compound & space group & theory & remark & result \\
\hline
lutetium monosilicide (LuSi) & #63 & RPBE + Boltzmann transport & the same calculation in r2SCAN missed its lab check & EMFP at 295 K, ∥ a (ρλ product / phonon-limited resistivity) 8.32 nm; electron mean free path λ along b at 295 K, from the ρλ product and the phonon-limited resistivity 9.43 nm; c-axis electron mean free path at 295 K, ρλ/ρph 7.67 nm; electron mean free path along [100], weighted by contribution to the current, at 295 K 8.43 nm; b-axis electron mean free path at 295 K (current-weighted average) 9.77 nm; λe along c (current-weighted, T = 295 K) 8.26 nm \\
Sr-Cu-Ga compound SrCu2Ga & #166 & PBEsol + Boltzmann transport & the same calculation in r2SCAN missed its lab check & EMFP at 295 K, ∥ a (ρλ product / phonon-limited resistivity) 9.46 nm; c-axis electron mean free path at 295 K, ρλ/ρph 5.38 nm; electron mean free path along [100], weighted by contribution to the current, at 295 K 10.1 nm; λe along c (current-weighted, T = 295 K) 7.04 nm \\
Lu-Pd-In compound LuPdIn & #189 & PBEsol + Boltzmann transport & the same calculation in r2SCAN missed its lab check & EMFP at 295 K, ∥ a (ρλ product / phonon-limited resistivity) 3.82 nm; c-axis electron mean free path at 295 K, ρλ/ρph 3.71 nm; electron mean free path along [100], weighted by contribution to the current, at 295 K 4.92 nm; λe along c (current-weighted, T = 295 K) 4.38 nm \\
metallic lead (Pb) & #225 & r²SCAN + Boltzmann transport & the phonons aren't converged; the lattice has imaginary phonons at 295 K in one or more functionals & λ_mfp at 295 K, from ρλ/ρe-ph 4.59 nm; current-weighted electron mean free path at 295 K 5.26 nm \\
Sc-Ni compound ScNi & #221 & RPBE + Boltzmann transport & the same calculation in r2SCAN missed its lab check & λ_mfp at 295 K, from ρλ/ρe-ph 8.85 nm; current-weighted electron mean free path at 295 K 9.09 nm \\
vanadium boride V3B4 & #71 & PBEsol + Boltzmann transport & the same calculation in r2SCAN missed its lab check & EMFP at 295 K, ∥ a (ρλ product / phonon-limited resistivity) 10.0 nm; electron mean free path λ along b at 295 K, from the ρλ product and the phonon-limited resistivity 9.69 nm; c-axis electron mean free path at 295 K, ρλ/ρph 10.4 nm; electron mean free path along [100], weighted by contribution to the current, at 295 K 10.7 nm; b-axis electron mean free path at 295 K (current-weighted average) 10.5 nm; λe along c (current-weighted, T = 295 K) 11.2 nm \\
tetragonal TaNi3 & - & r²SCAN + Boltzmann transport & this method missed its lab check & EMFP at 295 K, ∥ a (ρλ product / phonon-limited resistivity) 14.7 nm; c-axis electron mean free path at 295 K, ρλ/ρph 12.8 nm; electron mean free path along [100], weighted by contribution to the current, at 295 K 15.2 nm; λe along c (current-weighted, T = 295 K) 14.1 nm \\
rhenium carbide Re2C & #194 & RPBE + Boltzmann transport & the same calculation in r2SCAN missed its lab check & EMFP at 295 K, ∥ a (ρλ product / phonon-limited resistivity) 13.8 nm; c-axis electron mean free path at 295 K, ρλ/ρph 14.6 nm; electron mean free path along [100], weighted by contribution to the current, at 295 K 14.1 nm; λe along c (current-weighted, T = 295 K) 15.4 nm \\